First-principles data

Calculations on a neutral vanadium-on-Ir antisite in A15 IrV3 [Pm-3n] (32-atom cell, V-rich) with PET-OMat-S (machine-learned potential) yield a formation energy of -0.17 eV.

Calculations on the neutral Si vacancy (site 1 of 3) in Ge2Si3C5 [R3m] (40-atom cell, from the pure elements) with MACE-MPA-0 (machine-learned potential) yield a formation energy of 4.44 eV.

With PET-OMAD-S (machine-learned potential), we obtain for a neutral Se-on-Mo antisite in MoNbS2Se2 [P-6m2] (24-atom cell, from the pure elements) (remark: doubtful: it includes the strain energy of another functional's geometry) a formation energy of 4.65 eV.

Calculations on a neutral Cu interstitial in CdHgTe2 [P1] (24-atom cell, from the pure elements) with PBEsol (remark: doubtful: it includes the strain energy of another functional's geometry) yield a formation energy of 0.71 eV.

Calculations on a neutral Ga-on-P antisite in Ga3P2Sb [I-4m2] (30-atom cell, from the pure elements) with LDA (remark: doubtful: it includes the strain energy of another functional's geometry) yield a formation energy of 1.82 eV.

With LAK, we obtain for the neutral Mo vacancy in MoSi4C5 [P3m1] (40-atom cell, from the pure elements) (remark: doubtful: it includes the strain energy of another functional's geometry) a formation energy of 1.91 eV.

With PBE, we obtain for a neutral Ti-on-Si antisite in sphene (calcium titanium silicate) [C2/c] (32-atom cell, from the pure elements) (remark: doubtful: it includes the strain energy of another functional's geometry) a formation energy of -0.07 eV.

With LDA, we obtain for the neutral La vacancy (site 1 of 3) in La4Se3O4 [Amm2] (33-atom cell, from the pure elements) (remark: doubtful: it includes the strain energy of another functional's geometry) a formation energy of 10.33 eV.

Calculations on the neutral As vacancy (site 5 of 6) in Zr2As3P [Pm] (24-atom cell, from the pure elements) with PBEsol (remark: doubtful: it includes the strain energy of another functional's geometry) yield a formation energy of 2.59 eV.

With PBE, we obtain for a neutral Sn-on-Mg antisite in Sn2ZnMgO6 [R3] (40-atom cell, from the pure elements) (remark: doubtful: it includes the strain energy of another functional's geometry) a formation energy of 5.42 eV.

Calculations on the neutral Ga vacancy (5-fold site) in Ga3PdLa [I-4m2] (25-atom cell, from the pure elements) with PBE (remark: doubtful: it includes the strain energy of another functional's geometry) yield a formation energy of 0.76 eV.

With PBE, we obtain for the neutral C vacancy (next to 6 Zr) in NbZr3C4 [R-3m] (32-atom cell, from the pure elements) a formation energy of 1.12 eV.

With vdW-DF-cx, we obtain for the neutral Mg vacancy (site 3 of 3) in PbMgO2 [P4mm] (24-atom cell, from the pure elements) (remark: doubtful: it includes the strain energy of another functional's geometry) a formation energy of 7.20 eV.

Calculations on the neutral Pt vacancy in Cu3Au-type Pt3Mn (32-atom cell, Mn-rich) with PBE yield a formation energy of 1.32 eV.

Calculations on the neutral Ta vacancy in TaScC2 [R-3m] (28-atom cell, from the pure elements) with PET-OMat-S (machine-learned potential) yield a formation energy of 9.00 eV.

With PBE, we obtain for a neutral O vacancy (next to 1 Al and 2 Nb) in AlNbO4 [Cmmm] (under +2% of biaxial strain in the (001) plane ({001} on the underlying tetragonal axes), 24-atom cell, from the pure elements) a formation energy of 4.27 eV.

Calculations on the neutral P self-interstitial in Na2PS3 [C2/m] (36-atom cell, from the pure elements) with PET-OMat-S (machine-learned potential) yield a formation energy of 3.30 eV.

Calculations on neutral H at an interstitial site in WGeSi [P4/nmm] (24-atom cell, from the pure elements) with PBEsol yield a formation energy of 1.09 eV.

With MACE-MPA-0 (machine-learned potential), we obtain for a neutral Hf vacancy (4-fold site) in Hf2SnSiO8 [I-4m2] (24-atom cell, from the pure elements) a formation energy of 16.82 eV.

Calculations on the neutral As vacancy in In2PAs [P-4m2] (32-atom cell, from the pure elements) with SevenNet-l3i5 (machine-learned potential) yield a formation energy of 2.09 eV.

Calculations on a neutral Cr-on-Mn antisite in manganese thiochromite [Fd-3m] (28-atom cell, from the pure elements) with PET-OMat-S (machine-learned potential) yield a formation energy of 0.54 eV.

With PBEsol, we obtain for neutral H at an interstitial site in SiSn [Ama2] (48-atom cell, Sn-rich) a formation energy of 0.23 eV.

With r²SCAN, we obtain for a neutral C vacancy (site 1 of 3) in Si6C5Ge [Pmm2] (48-atom cell, from the pure elements) a formation energy of 3.78 eV.

With PBE, we obtain for the neutral Ga vacancy in GaB3P4 [P-43m] (32-atom cell, from the pure elements) a formation energy of 2.58 eV.